DFT results

PBEsol predicts that AgBa₂Cu₃O₄ (C2/m, No. 12) (+2% strain applied along the [010] axis) (remark: without LO-TO splitting) has a top zone-centre optical mode of 628 cm⁻¹.

HSE06 gives Lu₄NO₃ (Pm3̄m, No. 221) (remark: without LO-TO splitting) a top zone-centre optical mode of 439 cm⁻¹.